{"compound": "MgGa2GeN4", "space_group": "I-4", "system": "(102) surface", "method": "DFT-r2SCAN", "surface energy [J/m2]": 1.97}